First-principles data

Calculations on TiV3O9 (space group Cc) with r²SCAN+U and HSE06 yield a ν of the strongest IR band of 775 1/cm, an IR intensity of the most intense mode of 3419 km/mol, an infrared intensity sum of 30875 km/mol and a largest ωLO among the polar modes of 1018 1/cm. With r²SCAN, we obtain for strontium metatantalate (space group C2/m, #12) a ν of the strongest IR band of 525 1/cm, an IR intensity of the most intense mode of 2171 km/mol, an infrared intensity sum of 8639 km/mol and a largest ωLO among the polar modes of 887 1/cm. Calculations on ZnSnAsP (space group Cc) with r²SCAN yield a ν of the strongest IR band of 320 1/cm, an IR intensity of the most intense mode of 231 km/mol, an infrared intensity sum of 975 km/mol and a largest ωLO among the polar modes of 344 1/cm. With r²SCAN, we obtain for Zn3Al2SeS5 (space group R3) a ν of the strongest IR band of 438 1/cm, an IR intensity of the most intense mode of 1140 km/mol, an infrared intensity sum of 3918 km/mol and a largest ωLO among the polar modes of 477 1/cm. With r²SCAN, we obtain for TaGaCa₂O₆ (space group P2₁/c, #14) a ν of the strongest IR band of 229 1/cm, an IR intensity of the most intense mode of 1300 km/mol, an infrared intensity sum of 10377 km/mol and a largest ωLO among the polar modes of 756 1/cm. With r²SCAN+U and HSE06, we obtain for HoMnO3 (space group Pnma) a ν of the strongest IR band of 374 1/cm, an IR intensity of the most intense mode of 654 km/mol, an infrared intensity sum of 4092 km/mol and a largest ωLO among the polar modes of 705 1/cm. Calculations on ordered spinel NiLi₂Ge₃O₈ with r²SCAN+U and HSE06 yield a ν of the strongest IR band of 413 1/cm, an IR intensity of the most intense mode of 3096 km/mol, an infrared intensity sum of 8033 km/mol and a largest ωLO among the polar modes of 729 1/cm. With r²SCAN and HSE06, we obtain for Ru₂CuSr₆O₁₂ (space group C2/m, #12) a ν of the strongest IR band of 628 1/cm, an IR intensity of the most intense mode of 4060 km/mol, an infrared intensity sum of 21173 km/mol and a largest ωLO among the polar modes of 778 1/cm. Calculations on MoGaMnO₆ (space group P4₂nm, #102) with r²SCAN+U and HSE06 yield a ν of the strongest IR band of 447 1/cm, an IR intensity of the most intense mode of 3142 km/mol, an infrared intensity sum of 12994 km/mol and a largest ωLO among the polar modes of 772 1/cm. Calculations on TaNiBiO₆ (space group P4₂nm, #102) with r²SCAN+U and HSE06 yield a ν of the strongest IR band of 344 1/cm, an IR intensity of the most intense mode of 3097 km/mol, an infrared intensity sum of 10160 km/mol and a largest ωLO among the polar modes of 787 1/cm. With r²SCAN+U and HSE06, we obtain for W₂MgO₆ (space group Pmn2₁, #31) a ν of the strongest IR band of 621 1/cm, an IR intensity of the most intense mode of 2820 km/mol, an infrared intensity sum of 15419 km/mol and a largest ωLO among the polar modes of 866 1/cm. Calculations on ZnGdCsTe₃ (space group Cmcm, #63) with r²SCAN+rVV10 and PBEsol yield a ν of the strongest IR band of 107 1/cm, an IR intensity of the most intense mode of 233 km/mol, an infrared intensity sum of 795 km/mol and a largest ωLO among the polar modes of 194 1/cm. Calculations on In₂Zn₃S₆ (space group P3m1, #156) with r²SCAN+rVV10 and r²SCAN yield a ν of the strongest IR band of 225 1/cm, an IR intensity of the most intense mode of 715 km/mol, an infrared intensity sum of 3751 km/mol and a largest ωLO among the polar modes of 404 1/cm. Calculations on NiMg₂O₃ (space group P-3m1, #164) with r²SCAN+U and HSE06 yield a ν of the strongest IR band of 403 1/cm, an IR intensity of the most intense mode of 2290 km/mol, an infrared intensity sum of 3504 km/mol and a largest ωLO among the polar modes of 701 1/cm. Calculations on divanadium pentoxide (space group P2₁/c, #14) with r²SCAN+rVV10 and r²SCAN yield a ν of the strongest IR band of 654 1/cm, an IR intensity of the most intense mode of 5526 km/mol, an infrared intensity sum of 11823 km/mol and a largest ωLO among the polar modes of 1094 1/cm. With r²SCAN, we obtain for MoTa₁₂O₃₃ (space group C2, #5) a ν of the strongest IR band of 527 1/cm, an IR intensity of the most intense mode of 9001 km/mol, an infrared intensity sum of 85407 km/mol and a largest ωLO among the polar modes of 1039 1/cm. With r²SCAN+rVV10 and r²SCAN, we obtain for C5H9N2O8Y (space group C2221) a ν of the strongest IR band of 3463 1/cm, an IR intensity of the most intense mode of 1611 km/mol, an infrared intensity sum of 14652 km/mol and a largest ωLO among the polar modes of 3481 1/cm. With r²SCAN, we obtain for MoCr2Si6 (space group C222) a ν of the strongest IR band of 376 1/cm, an IR intensity of the most intense mode of 3332 km/mol, an infrared intensity sum of 17798 km/mol and a largest ωLO among the polar modes of 498 1/cm. Calculations on Bi₃B₅O₁₂ (space group Pnma, #62) with r²SCAN+rVV10 and r²SCAN yield a ν of the strongest IR band of 1337 1/cm, an IR intensity of the most intense mode of 2753 km/mol, an infrared intensity sum of 20865 km/mol and a largest ωLO among the polar modes of 1445 1/cm. Calculations on BiZnSr₂Sb (space group Cmc2₁, #36) with r²SCAN+rVV10 and r²SCAN yield a ν of the strongest IR band of 133 1/cm, an IR intensity of the most intense mode of 214 km/mol, an infrared intensity sum of 909 km/mol and a largest ωLO among the polar modes of 174 1/cm. With r²SCAN, we obtain for Ag₃YP₂S₈ (space group C2/c, #15) a ν of the strongest IR band of 543 1/cm, an IR intensity of the most intense mode of 845 km/mol, an infrared intensity sum of 3889 km/mol and a largest ωLO among the polar modes of 585 1/cm. Calculations on CZSiS (space group Pmn2₁, #31) with r²SCAN yield a ν of the strongest IR band of 491 1/cm, an IR intensity of the most intense mode of 532 km/mol, an infrared intensity sum of 2142 km/mol and a largest ωLO among the polar modes of 540 1/cm. Calculations on TiCr₂FeO₆ (space group P1, #1) with r²SCAN+U and HSE06 yield a ν of the strongest IR band of 460 1/cm, an IR intensity of the most intense mode of 1028 km/mol, an infrared intensity sum of 10273 km/mol and a largest ωLO among the polar modes of 754 1/cm. With r²SCAN, we obtain for beta-Mo₂BaTeO₉ a ν of the strongest IR band of 568 1/cm, an IR intensity of the most intense mode of 991 km/mol, an infrared intensity sum of 12062 km/mol and a largest ωLO among the polar modes of 946 1/cm.